Simulation summary

GeMg2O8Sn2 in C2/m, No. 12, (100) surface, 15.0 Å thick film; DFT-r2SCAN; surface energy: 0.85 J/m²
VP4 in C2/c, (001) surface, 5.4 Å film; r2SCAN+rVV10; density of states within about 0.2 eV of the Fermi level: 0.396 states/eV per atom
NiRh4 in R-3m, No. 166; WC; computed band gap: 0.00 eV
ZnTa2O6 in P42/mnm, Nb substituting for Zn, 1 in 4; r2SCANh (remark: doubtful: the moment doesn't fit the electron count, so bands are partly filled on this k-mesh); computed widest gap near the Fermi level: 2.700 eV; computed gap between filled and empty levels: 0.000 eV; net spin moment of the cell: 2.75 μB; largest spin moment on one atom: 1.243 μB; vs observed: undoped ZnTa2O6 (Pbcn): band gap = 4.36 eV